Calculated properties

| formula | system | theory | quadrupole coupling eQVzz/h of ⁴³Ca [MHz] | net spin on the atom (in its Voronoi cell) [electrons] |
|---|---|---|---|---|
| cubic Y2O3 | Ca substituting for Y paired with N substituting for O, charge +1, spin 1/2, on the Y site with 6 O at a mean 2.28 Å, about C1 symmetry, nucleus: Ca with 5 O at 2.27 to 2.33 Å and 1 N at 2.36 Å, part of the defect, 2.36 Å from the atom with the most spin | DD-PBE0 on HSE06 geometries | -2.39 | 0.016 |